DFT results

Calculations on Mo [Im3̄m] (under (112)[111̄] shear, all other stress components relaxed) with DFT (r2SCAN) yield a distance between the Mo-Mo neighbours that the load stretches most (at 17.5% shear strain) of 3.000 Å, a distance between the Mo-Mo neighbours that the load stretches most (at 21% shear strain) of 3.059 Å and a distance between the Mo-Mo neighbours that the load stretches most (at 24.5% shear strain) of 3.116 Å.